{"formula": "Ti5B2Se", "sg": "#140", "case": "neutral hydrogen in an interstitial position, 32-atom cell", "xc": "r²SCAN", "greatest distance moved by any host atom [Å]": 0.024}
{"formula": "Sr5CaZn6", "sg": "#12", "case": "hafnium-on-strontium substitution (site 3 of 3), 1 in 15", "xc": "WC", "DOS within ~0.4 eV of E_F [states/eV per atom]": 0.675}
{"formula": "IrAsTe", "sg": "Pca21", "case": "(010) surface, 6.2 Å film", "xc": "GGA-PBEsol", "surface energy σ [J m-2]": 1.0}
{"formula": "PdAuIn2", "sg": "#123", "case": "(1 1 0) facet, 7.0 Å film", "xc": "r²SCAN", "calculated bandgap energy [eV]": 0.0}
{"formula": "Ag2CdSiSSe3", "sg": "#8", "xc": "r²SCAN+D3(BJ)-ATM", "calculated minimum direct band gap [eV]": 1.062}
{"formula": "HfTiZr4N2", "sg": "#12", "xc": "DFT-LDA", "DOS within ~0.4 eV of E_F [states/eV per atom]": 0.708}
{"formula": "Nb2CrRu", "sg": "#123", "case": "(1 1 0) facet, 8.7 Å film", "xc": "LDA (VWN)", "DOS within ~0.2 eV of E_F [states/eV per atom]": 1.192}
{"formula": "Ti5Ru6Al", "sg": "Immm", "xc": "PET-OMat-S (machine-learned potential)", "lowest q = 0 optical phonon frequency ν_opt (minus sign if imaginary) [cm⁻¹]": 133.7}
{"formula": "HgGaTeI", "case": "germanium-on-gallium substitution in a sheet, 1 in 9", "xc": "r²SCAN", "remark": "doubtful", "E_vac − E_F [eV]": 4.4}
{"formula": "CoPtIr2Ge2Si6", "sg": "#6", "xc": "PET-OMat-S (machine-learned potential)", "E_form [eV/atom]": -0.4}
{"formula": "ε-FeSi-type nickel monosilicide", "case": "beryllium-on-nickel substitution, 1 in 16", "xc": "OFR2", "remark": "doubtful: it includes the strain energy of another functional's geometry", "energy of substitution [eV]": 2.2}
{"formula": "Co3Ag2Al", "sg": "#12", "case": "(1 0 0) facet, 4.1 Å film", "xc": "PBEsol+SOC", "surface energy σ [J m-2]": 1.9}
{"formula": "CuAgN2C2O2", "sg": "P-1", "xc": "vdW-DF", "calculated bandgap energy [eV]": 1.9}
{"formula": "LaAgOSe", "sg": "#129", "xc": "GGA-PBEsol", "atomic volume [Å^3/atom]": 19}
{"formula": "Ti5WCo4", "sg": "#123", "case": "(1 1 0) facet, 8.5 Å film", "xc": "r²SCAN+rVV10", "E_vac − E_F [eV]": 4.4}
{"formula": "La6CoZn2", "sg": "#189", "case": "neutral vacancy on the lanthanum sublattice (14-fold site), 27-atom cell", "xc": "r²SCAN", "remark": "doubtful: the result may have an error that comes from the set-up or the analysis", "mean outward relaxation of the nearest neighbours around the defect [Å]": 0.529}